{"formula": "Sm:HfO2 in the antipolar Pbca phase, 12.5 cation% Sm, with compensating V_O on 3.12% of O sites", "case": "0 GPa, Hf28Sm4O62 quasirandom supercell, single configuration", "xc": "r²SCAN+rVV10", "average effective coordination number of Sm": 7.0, "average length of bonds to Sm [angstrom]": 2.350, "average effective coordination number of Hf": 6.5, "average length of bonds to Hf [angstrom]": 2.124, "average effective coordination number of O": 3.3, "average length of bonds to O [angstrom]": 2.138}